## lone Fe adatom at a square-microfaceted A step on Ni(111)
RPBE results
first-neighbour Ni distance at the step foot: 2.34 Å
Bader atomic charge at the step foot: 0.37 e
Hirshfeld spin moment, absolute value, at the step's foot: 3.26 μ_B